monoclinic GaZn3Ca2(001) (Cm) / DFT (r2SCAN) (remark: on the first side of (001), next to Ca, Ga and Zn) / activation barrier Ea for N2(ads) dissociation calculated with the r2SCAN functional: 1.48 eV / dissociative adsorption barrier of gas-phase N2 (r2SCAN): 1.23 eV / r2SCAN final-state (FS) energy of N2 split into neighbouring adsorbates: -1.01 eV / ETS for N2 dissociation in r2SCAN: 1.230 eV
cubic AlY4Se3(100) (Pm-3m) / DFT (r2SCAN) (remark: on the Y2AlSe side of (100), next to Al and Y) / activation barrier Ea for N2(ads) dissociation calculated with the r2SCAN functional: 0.81 eV / r2SCAN final-state (FS) energy of N2 split into neighbouring adsorbates: -3.30 eV
Ca4In2N (I41/amd), (101) surface / DFT (r2SCAN) (remark: on (101), next to Ca and N) / activation barrier Ea for N2(ads) dissociation calculated with the r2SCAN functional: 1.48 eV / dissociative adsorption barrier of gas-phase N2 (r2SCAN): 0.95 eV / ETS for N2 dissociation in r2SCAN: 0.945 eV
Nb7Rh (R-3m), (11-20) surface / DFT (r2SCAN) (remark: on the Nb3Rh side of (11−20), next to Nb) / activation barrier Ea for N2(ads) dissociation calculated with the r2SCAN functional: 0.71 eV / ETS for N2 dissociation in r2SCAN: -2.328 eV / r2SCAN final-state (FS) energy of N2 split into neighbouring adsorbates: -4.39 eV
orthorhombic IrCa3(010) (Pnma) / DFT (r2SCAN) (remark: on (010), next to Ca and Ir) / activation barrier Ea for N2(ads) dissociation calculated with the r2SCAN functional: 1.05 eV / dissociative adsorption barrier of gas-phase N2 (r2SCAN): 0.33 eV / r2SCAN final-state (FS) energy of N2 split into neighbouring adsorbates: -2.04 eV / ETS for N2 dissociation in r2SCAN: 0.326 eV
BaPt2 (Fd-3m), (111) surface / DFT (r2SCAN) (remark: on (111), next to Ba and Pt) / activation barrier Ea for N2(ads) dissociation calculated with the r2SCAN functional: 3.56 eV / dissociative adsorption barrier of gas-phase N2 (r2SCAN): 2.30 eV / r2SCAN final-state (FS) energy of N2 split into neighbouring adsorbates: 2.06 eV / ETS for N2 dissociation in r2SCAN: 2.296 eV
CaIr2GaGe (P4/nmm), (001) surface / DFT (r2SCAN) (remark: on the Ca side of (001), next to Ca and Ir) / activation barrier Ea for N2(ads) dissociation calculated with the r2SCAN functional: 1.19 eV / dissociative adsorption barrier of gas-phase N2 (r2SCAN): 0.93 eV / r2SCAN final-state (FS) energy of N2 split into neighbouring adsorbates: -0.37 eV / ETS for N2 dissociation in r2SCAN: 0.934 eV
orthorhombic GaNbGe(010) (Cmcm) / DFT (r2SCAN) (remark: on (010), next to Ge and Nb) / activation barrier Ea for N2(ads) dissociation calculated with the r2SCAN functional: 3.19 eV / dissociative adsorption barrier of gas-phase N2 (r2SCAN): 2.84 eV / r2SCAN final-state (FS) energy of N2 split into neighbouring adsorbates: 1.56 eV / ETS for N2 dissociation in r2SCAN: 2.844 eV
orthorhombic Pd3Sr2(010) (Cmce) / DFT (r2SCAN) (remark: on (010), next to Pd and Sr) / activation barrier Ea for N2(ads) dissociation calculated with the r2SCAN functional: 3.10 eV / dissociative adsorption barrier of gas-phase N2 (r2SCAN): 2.76 eV / r2SCAN final-state (FS) energy of N2 split into neighbouring adsorbates: 2.22 eV / ETS for N2 dissociation in r2SCAN: 2.762 eV
Mn3Fe3Ge2 (P-6m2), (10-10) surface / DFT (r2SCAN) (remark: on the MnGe side of (10−10), next to Fe, Ge and Mn) / activation barrier Ea for N2(ads) dissociation calculated with the r2SCAN functional: 1.39 eV / dissociative adsorption barrier of gas-phase N2 (r2SCAN): 1.11 eV / ETS for N2 dissociation in r2SCAN: 1.115 eV
tetragonal Sn4ZnRu5(110) (P4/mmm) / DFT (r2SCAN) (remark: on (110), next to Ru and Zn) / activation barrier Ea for N2(ads) dissociation calculated with the r2SCAN functional: 2.66 eV / dissociative adsorption barrier of gas-phase N2 (r2SCAN): 1.71 eV / ETS for N2 dissociation in r2SCAN: 1.714 eV
tetragonal Al11Ti5(114) (P4mm) / DFT (r2SCAN) (remark: on the second side of (114), next to Al and Ti) / activation barrier Ea for N2(ads) dissociation calculated with the r2SCAN functional: 0.39 eV / r2SCAN final-state (FS) energy of N2 split into neighbouring adsorbates: -3.81 eV / ETS for N2 dissociation in r2SCAN: -1.230 eV